First-principles data

- MoO<sub>2</sub>Cl<sub>2</sub> on O-precovered Mo(110) (10.7 O/nm²), A = 1.12 nm²: rev-vdW-DF2 (remark: the layer rearranges into a higher form than its reference, and a lower one may exist; an adsorbed state may be short-lived; it may split as it lands; the layer has a lower arrangement that the search missed) shortest bond from adsorbate Mo to surface Mo 2.55 Å, shortest bond from adsorbate Cl to surface Mo 2.59 Å, shortest bond from adsorbate O to surface Mo 2.03 Å, longest Mo-Cl bond length within the adsorbate 2.48 Å, longest Mo-O bond length within the adsorbate 2.11 Å